1. AlGaSe3 in #36: r2SCAN+D3(BJ) formation energy per atom -0.83 eV/atom